Compound  Symmetry  Functional  Result
C15H9BrN2O  P-1  r²SCAN+rVV10  elastic modulus c44 13.3 GPa; elastic modulus c55 10.6 GPa; elastic modulus c66 6.7 GPa; elastic modulus c14 2.5 GPa; elastic modulus c15 2.2 GPa; elastic modulus c16 3.3 GPa
Ti-V-Mo compound Ti2V5Mo2  C2/m  r2SCAN  average Bader volume per Ti atom 11.7 Å^3; average Bader volume per V atom 14.4 Å^3; average Bader volume per Mo atom 19.2 Å^3